First-principles data

r2SCAN + T-matrix and Boltzmann transport predicts that In on C's site in 4H-SiC (P63mc) (4H polytype, hexagonal (h) C site, charge +1, 2 unpaired electrons, no free-carrier scattering, 1e20 defects/cm³, averaged over directions) (remark: this method missed its lab check on dopants that give free carriers; the defect's scattering is probably a little low; leaves out scattering by the defect's spin or reorientation) has a lattice thermal conductivity suppression (1 − κ$_{L}$/κ$_{L}$,0) at 300 K of 72 % and an excess thermal resistivity at 300 K of 6.0 m K/kW.
r2SCAN + T-matrix and Boltzmann transport gives As on Si's site in beta-Si3N4 (P63/m) (charge +1, no free-carrier scattering, 1e20 defects/cm³, averaged over directions) (remark: this method missed its lab check on dopants that give free carriers; the defect's scattering is probably a little low; this method makes the pure crystal's conductivity far too high; a defect's relative effect may be much too large) a lattice thermal conductivity suppression (1 − κ$_{L}$/κ$_{L}$,0) at 300 K of 44 %.
HSE06 (partly with r2SCAN force constants) + T-matrix and Boltzmann transport gives interstitial F in C (Fd-3m) (charge +1, no free-carrier scattering, 1e20 defects/cm³) (remark: the same calculation in r2SCAN missed its lab check on dopants that give free carriers; from a small supercell, whose images affect the defect strongly; rough, as an atom is too loosely held to be harmonic) a lattice thermal conductivity suppression (1 − κ$_{L}$/κ$_{L}$,0) at 300 K of 60 % and an excess thermal resistivity at 300 K of 0.57 m K/kW.
HSE06 (partly with r2SCAN force constants) + T-matrix and Boltzmann transport gives zirconium on the aluminum site in zinc blende AlP (F-43m, #216) (1×10²⁰ cm⁻³ of defects in the +1 charge state, neglecting phonon-carrier scattering) (remark: the same calculation in r2SCAN missed its lab check on dopants that give free carriers; the defect's scattering is probably a little low; from a small supercell, whose images affect the defect strongly) a lattice thermal conductivity suppression (1 − κ$_{L}$/κ$_{L}$,0) at 300 K of 59 % and an excess thermal resistivity at 300 K of 14 m K/kW.
PBEsol (partly with r2SCAN force constants) + T-matrix and Boltzmann transport predicts that interstitial H in diamond-cubic Ge (Fd-3m) (charge -1, no free-carrier scattering, 1e20 defects/cm³) (remark: the same calculation in r2SCAN missed its lab check on dopants that give free carriers; from a small supercell, whose images affect the defect strongly; the host's gap nearly or wholly closes in this functional; sensitive to a small gap between the defect's levels) has a lattice thermal conductivity suppression (1 − κ$_{L}$/κ$_{L}$,0) at 300 K of 25 % and an excess thermal resistivity at 300 K of 6.8 m K/kW.
PBEsol (partly with r2SCAN force constants) + T-matrix and Boltzmann transport predicts that tin on the gallium site in Ga1 Sb1 (1×10²⁰ cm⁻³ of defects in the +1 charge state, neglecting phonon-carrier scattering) (remark: the same calculation in r2SCAN missed its lab check on dopants that give free carriers; the defect's scattering is probably a little low; the host's gap nearly or wholly closes in this functional) has a lattice thermal conductivity suppression (1 − κ$_{L}$/κ$_{L}$,0) at 300 K of 21 % and an excess thermal resistivity at 300 K of 9.0 m K/kW.
r2SCAN + T-matrix and Boltzmann transport gives antimony on the gallium site in Ga1 P1 (1×10²⁰ cm⁻³ of defects in the +2 charge state, neglecting phonon-carrier scattering) (remark: this method missed its lab check on dopants that give free carriers; the defect's scattering is probably a little low) a lattice thermal conductivity suppression (1 − κ$_{L}$/κ$_{L}$,0) at 300 K of 45 % and an excess thermal resistivity at 300 K of 7.8 m K/kW.
HSE06 (partly with r2SCAN force constants) + T-matrix and Boltzmann transport gives Nb on Mg's site in MgO (Fm-3m) (charge +3, no free-carrier scattering, 1e20 defects/cm³) (remark: the same calculation in r2SCAN missed its lab check on dopants that give free carriers; the defect's scattering is probably a little low) a lattice thermal conductivity suppression (1 − κ$_{L}$/κ$_{L}$,0) at 300 K of 31 % and an excess thermal resistivity at 300 K of 8.3 m K/kW.
r2SCAN + T-matrix and Boltzmann transport gives an iron interstitial defect in Al1 N1 (neutral defect with 2 unpaired electrons, concentration 1 × 10²⁰ cm⁻³, directionally averaged) (remark: this method missed its lab check; leaves out scattering by the defect's spin or reorientation) a lattice thermal conductivity suppression (1 − κ$_{L}$/κ$_{L}$,0) at 300 K of 59 % and an excess thermal resistivity at 300 K of 4.2 m K/kW.
PBEsol (partly with r2SCAN force constants) + T-matrix and Boltzmann transport predicts that rhenium on the gallium site in As1 Ga1 (uncharged defects, concentration 1×10^20 cm^-3) (remark: the same calculation in r2SCAN missed its lab check; from a small supercell, whose images affect the defect strongly) has a lattice thermal conductivity suppression (1 − κ$_{L}$/κ$_{L}$,0) at 300 K of 34 % and an excess thermal resistivity at 300 K of 14 m K/kW.
r2SCAN + T-matrix and Boltzmann transport gives carbon on the indium site in bixbyite In$_{2}$O$_{3}$ (C displaced from the C2 In site (C_i–V_In-like), q = +1, without phonon-carrier scattering, 1×10²⁰ defects/cm³) (remark: this method missed its lab check on dopants that give free carriers; the defect's scattering is probably a little low; rough, as an atom is too loosely held to be harmonic) a lattice thermal conductivity suppression (1 − κ$_{L}$/κ$_{L}$,0) at 300 K of 33 % and an excess thermal resistivity at 300 K of 37 m K/kW.
r2SCAN + T-matrix and Boltzmann transport predicts that tin on the gallium site in Ga1 In1 O4 Zn1 (R3m, #160) (modeled as ordered, 1 x 10^20 defects per cm^3 of charge +1, ignoring phonon scattering by free carriers, mean over all directions) (remark: this method missed its lab check on dopants that give free carriers; the defect's scattering is probably a little low; the real, disordered material conducts heat much less well; probably a little high, from the phonon mesh) has a lattice thermal conductivity suppression (1 − κ$_{L}$/κ$_{L}$,0) at 300 K of 6.6 % and an excess thermal resistivity at 300 K of 2.8 m K/kW.
PBEsol (partly with r2SCAN force constants) + T-matrix and Boltzmann transport gives iron on the indium site in As1 In1 (neutral defect with 5 unpaired electrons, concentration 1 × 10²⁰ cm⁻³) (remark: the same calculation in r2SCAN missed its lab check; leaves out scattering by the defect's spin or reorientation; the host's gap nearly or wholly closes in this functional) a lattice thermal conductivity suppression (1 − κ$_{L}$/κ$_{L}$,0) at 300 K of 26 % and an excess thermal resistivity at 300 K of 17 m K/kW.
PBEsol (partly with r2SCAN force constants) + T-matrix and Boltzmann transport predicts that Te on Sb's site in AlSb (F-43m) (charge +1, no free-carrier scattering, 1e20 defects/cm³) (remark: the same calculation in r2SCAN missed its lab check on dopants that give free carriers; the defect's scattering is probably a little low) has a lattice thermal conductivity suppression (1 − κ$_{L}$/κ$_{L}$,0) at 300 K of 7.9 % and an excess thermal resistivity at 300 K of 2.1 m K/kW.
r2SCAN + T-matrix and Boltzmann transport gives nitrogen on the oxygen site in alpha-Al$_{2}$O$_{3}$ (R-3c, #167) (uncharged, 1 unpaired spin per defect, 1×10^20 defects per cm³, mean over directions) (remark: this method missed its lab check; leaves out scattering by the defect's spin or reorientation) a lattice thermal conductivity suppression (1 − κ$_{L}$/κ$_{L}$,0) at 300 K of 2.8 % and an excess thermal resistivity at 300 K of 0.74 m K/kW.
HSE06 (partly with r2SCAN force constants) + T-matrix and Boltzmann transport gives carbon on the beryllium site in wurtzite BeO (P6$_{3}$mc, #186) (defects of charge +2 at 1×10²⁰ cm⁻³, no scattering by free electrons or holes, mean over crystal directions) (remark: the same calculation in r2SCAN missed its lab check on dopants that give free carriers; the defect's scattering is probably a little low) a lattice thermal conductivity suppression (1 − κ$_{L}$/κ$_{L}$,0) at 300 K of 51 % and an excess thermal resistivity at 300 K of 2.7 m K/kW.
r2SCAN + T-matrix and Boltzmann transport gives P on N's site in wurtzite GaN (P63mc) (neutral, 1e20 defects/cm³, averaged over directions) (remark: this method missed its lab check) a lattice thermal conductivity suppression (1 − κ$_{L}$/κ$_{L}$,0) at 300 K of 32 % and an excess thermal resistivity at 300 K of 1.9 m K/kW.
r2SCAN + T-matrix and Boltzmann transport gives a nickel interstitial defect in baddeleyite-type HfO$_{2}$ (defects of charge +2 at 1×10²⁰ cm⁻³, no scattering by free electrons or holes, mean over crystal directions) (remark: this method missed its lab check on dopants that give free carriers; the defect's scattering is probably a little low; the host's anharmonic force constants fit less well than usual) a lattice thermal conductivity suppression (1 − κ$_{L}$/κ$_{L}$,0) at 300 K of 14 % and an excess thermal resistivity at 300 K of 12 m K/kW.
r2SCAN + T-matrix and Boltzmann transport predicts that interstitial H in cubic BAs (F-43m) (neutral, 1 unpaired electron, 1e20 defects/cm³) (remark: this method missed its lab check; leaves out scattering by the defect's spin or reorientation; rough, as an atom is too loosely held to be harmonic) has a lattice thermal conductivity suppression (1 − κ$_{L}$/κ$_{L}$,0) at 300 K of 87 % and an excess thermal resistivity at 300 K of 4.4 m K/kW.
HSE06 (partly with r2SCAN force constants) + T-matrix and Boltzmann transport predicts that chlorine on the oxygen site in rutile GeO$_{2}$ (P4$_{2}$/mnm, #136) (defects of charge +1 at 1×10²⁰ cm⁻³, no scattering by free electrons or holes, mean over crystal directions) (remark: the same calculation in r2SCAN missed its lab check on dopants that give free carriers; the defect's scattering is probably a little low; rough, as an atom is too loosely held to be harmonic) has a lattice thermal conductivity suppression (1 − κ$_{L}$/κ$_{L}$,0) at 300 K of 19 % and an excess thermal resistivity at 300 K of 4.6 m K/kW.
HSE06 (partly with r2SCAN force constants) + T-matrix and Boltzmann transport predicts that lanthanum on the aluminum site in Al1 As1 (uncharged defects, concentration 1×10^20 cm^-3) (remark: the same calculation in r2SCAN missed its lab check; from a small supercell, whose images affect the defect strongly) has a lattice thermal conductivity suppression (1 − κ$_{L}$/κ$_{L}$,0) at 300 K of 74 % and an excess thermal resistivity at 300 K of 29 m K/kW.
HSE06 (partly with r2SCAN force constants) + T-matrix and Boltzmann transport gives an oxygen interstitial defect in zinc blende BP (F-43m, #216) (uncharged defects, concentration 1×10^20 cm^-3) (remark: the same calculation in r2SCAN missed its lab check; from a small supercell, whose images affect the defect strongly) a lattice thermal conductivity suppression (1 − κ$_{L}$/κ$_{L}$,0) at 300 K of 54 % and an excess thermal resistivity at 300 K of 2.2 m K/kW.
PBEsol (partly with r2SCAN force constants) + T-matrix and Boltzmann transport gives phosphorus on the nitrogen site in In1 N1 (direction-averaged, at a neutral defect density of 1e20 cm^-3) (remark: the same calculation in r2SCAN missed its lab check; the host's gap nearly or wholly closes in this functional) a lattice thermal conductivity suppression (1 − κ$_{L}$/κ$_{L}$,0) at 300 K of 42 % and an excess thermal resistivity at 300 K of 6.5 m K/kW.
r2SCAN + T-matrix and Boltzmann transport gives a silicon interstitial defect in c-BN (uncharged defects, concentration 1×10^20 cm^-3) (remark: this method missed its lab check) a lattice thermal conductivity suppression (1 − κ$_{L}$/κ$_{L}$,0) at 300 K of 71 % and an excess thermal resistivity at 300 K of 3.0 m K/kW.